At the PBEsol level, Ba3Sr3O2S4 (space group Cm) (remark: doubtful) shows an electron effective mass of 0.46 electron masses.